1. TiN (100), bare, reaction Mo(MeCp)(CO)2(NO) → Mo(MeCp)(CO)2* + NO* (Mo(MeCp)(CO)2(NO) = dicarbonyl(methylcyclopentadienyl)(nitrosyl)molybdenum), in-plane cell area 1.16 nm², pressure of the gas 10 Pa: transition-state theory on optB88-vdW//r2SCAN+rVV10 (remark: r2SCAN+rVV10 missed its lab check on sticking probabilities; a structure isn't fully relaxed; with estimated vibrations) log10 of the forward rate constant from the adsorbed state (s⁻¹) at 250 °C -2.3